Calculated properties

We ran r²SCAN on a substitutional Pt impurity at the Ta site (Pt_Ta) in beta-TaNO (P21/c, monoclinic) (1 in 8) and found that its substitution energy is 8.96 eV.
We ran GGA-PBEsol on a substitutional Hg impurity at the Al site (Hg_Al) in Al12V (Im-3, cubic) (1 in 24) and found that its substitution energy is 0.48 eV.
When a substitutional Te impurity at the As site (Te_As) (site 1 of 2) in Al2Ga2PAs3 (Fmm2, orthorhombic) (1 in 12) is calculated with GGA-PBEsol, the substitution energy is 0.97 eV.
When a substitutional Au impurity at the Ag site (Au_Ag) (site 1 of 3) in Ag5Pt3 (R-3m, rhombohedral) (1 in 20) is calculated with PET-OMat-S (machine-learned potential), the substitution energy is -0.06 eV.
When a substitutional Pb impurity at the Ga site (Pb_Ga) (site 2 of 4) in Al2Ga4P3Sb3 (P3m1, trigonal) (1 in 12) is calculated with MACE-MPA-0 (machine-learned potential), the substitution energy is 1.34 eV.
When Ag substituting for Cu in chalcopyrite CuInSe2 (I-42d) (1 in 10) is calculated with GGA-PBEsol, the substitution energy is 0.20 eV.
When a substitutional S impurity at the O site (S_O) (site 3 of 4) in CuAg2AsO4 (P1, triclinic) (1 in 16) is calculated with AM05 (remark: doubtful: it includes the strain energy of another functional's geometry), the substitution energy is 1.21 eV.
When a substitutional Co impurity at the Ni site (Co_Ni) in Ni2MgO4 (Cmcm, orthorhombic) (1 in 12) is calculated with GGA-PBEsol, the substitution energy is -0.73 eV.
When a substitutional Ga impurity at the In site (Ga_In) in In2Pd9La (P4/mmm, tetragonal) (1 in 4) is calculated with HSE, the substitution energy is 0.17 eV.
When a substitutional N impurity at the S site (N_S) (site 2 of 2) in Hf4BaS8 (R-3m, rhombohedral) (1 in 16) is calculated with vdW-DF-cx (remark: doubtful: it includes the strain energy of another functional's geometry), the substitution energy is -0.27 eV.
When a substitutional Cd impurity at the Ga site (Cd_Ga) in GaAuSc (P-6m2, hexagonal) (1 in 12) is calculated with r²SCAN (remark: doubtful), the substitution energy is 1.07 eV.
When a substitutional Ni impurity at the Si site (Ni_Si) (9-fold site) in Ta5Si3 (Fmmm, orthorhombic) (1 in 12) is calculated with r²SCAN (remark: doubtful), the substitution energy is 0.57 eV.
When a substitutional Hg impurity at the Au site (Hg_Au) (site 1 of 4) in ZnAu9Mg2 (P4/mmm, tetragonal) (1 in 18) is calculated with WC (remark: doubtful: it includes the strain energy of another functional's geometry), the substitution energy is 0.01 eV.
We ran HSE on a substitutional Lu impurity at the Y site (Lu_Y) (next to 1 As, 2 P and 3 Te) in Y8AsP3Te4 (R-3m, rhombohedral) (1 in 16) and found that its substitution energy is 0.35 eV.
We ran HSE on a substitutional S impurity at the P site (S_P) (3-fold site) in NiRhP (P31m, trigonal) (1 in 9) (remark: doubtful: it includes the strain energy of another functional's geometry) and found that its substitution energy is 1.32 eV.
When Te substituting for P (next to 4 Al) in In2Al5P3As4 (R3m) (1 in 9) is calculated with GGA-PBEsol (remark: doubtful: it relaxed to a cell whose proportions differ from the given one's by over 8%), the substitution energy is 1.22 eV.
When a substitutional Sn impurity at the Ru site (Sn_Ru) in AlRuTi4N2 (P-6m2, hexagonal) (1 in 4) is calculated with r²SCAN+SOC (remark: doubtful: it includes the strain energy of another functional's geometry), the substitution energy is -0.09 eV.
When a substitutional vanadium impurity at the Si site (10-fold site) in Nb5Si3 (Fmmm, orthorhombic) (1 in 12) is calculated with r²SCAN+SOC (remark: doubtful: it includes the strain energy of another functional's geometry), the substitution energy is 2.98 eV.
We ran HSE on a substitutional Ru impurity at the Sc site (Ru_Sc) in AlB2-type ScB2 (P6/mmm, hexagonal) (1 in 8) (remark: doubtful: it includes the strain energy of another functional's geometry) and found that its substitution energy is 0.94 eV.
When a substitutional Cr impurity at the Sn site (Cr_Sn) (site 2 of 2) in Sn2Hf3S5Se5 (P3m1, trigonal) (1 in 6) is calculated with r²SCAN+rVV10, the substitution energy is -0.29 eV.
When a substitutional Br impurity at the Te site (Br_Te) (6-fold site) in GeAs2Te4 (R-3m, rhombohedral) (1 in 16) is calculated with r²SCAN+rVV10, the substitution energy is -0.25 eV.
We ran r²SCAN on C substituting for O in KBaTa2O6 (I4/mmm) (1 in 18) and found that its substitution energy is 6.16 eV.
When Ca substituting for La (20-fold site) in LaCo4B (P6/mmm) (1 in 6) is calculated with HSE (remark: doubtful: it includes the strain energy of another functional's geometry), the substitution energy is -2.14 eV.
We ran r²SCAN+rVV10 on a substitutional P impurity at the Se site (P_Se) (site 2 of 4) in Zn2SSe (Pm, monoclinic) (1 in 8) and found that its substitution energy is 2.14 eV.
We ran rVV10 on P substituting for S (site 2 of 4) in Nb2MoVS8 (P-6m2) (1 in 24) and found that its substitution energy is 1.74 eV.
When a substitutional I impurity at the Se site (I_Se) (site 3 of 4) in WNbS2Se2 (P3m1, trigonal) (1 in 16) is calculated with HSE (remark: doubtful: it includes the strain energy of another functional's geometry), the substitution energy is 0.12 eV.
When a substitutional P impurity at the Se site (P_Se) (site 2 of 3) in MoTiSe3Te (P3m1, trigonal) (1 in 12) is calculated with HSE (remark: doubtful: it includes the strain energy of another functional's geometry), the substitution energy is 1.28 eV.
We ran r²SCAN on a substitutional Ni impurity at the Cr site (Ni_Cr) in Ir7Cr (Fm-3m, cubic) (1 in 4) (remark: doubtful) and found that its substitution energy is 0.97 eV.
When a substitutional Rb impurity at the Cs site (Rb_Cs) in SnMgCs2Te4 (I-42m, tetragonal) (1 in 8) is calculated with SevenNet-0 (machine-learned potential), the substitution energy is 0.10 eV.
We ran rVV10 on P substituting for Se (next to 3 Pt) in ZrPtSe4 (C2/m) (1 in 24) and found that its substitution energy is 0.40 eV.
We ran PET-MAD-S 1.6 (machine-learned potential) on Cd substituting for Ge (site 1 of 2) in Ge (P43212) (1 in 48) and found that its substitution energy is 1.01 eV.
We ran LDA on a substitutional K impurity at the Hf site (K_Hf) in hafnon (HfSiO4) (1 in 8) (remark: doubtful: it includes the strain energy of another functional's geometry) and found that its substitution energy is 14.68 eV.